DFT results

orthorhombic Co1 Ni2 Pt1 [Pmmm, #47] by LDA -> calculated bandgap energy 0.00 eV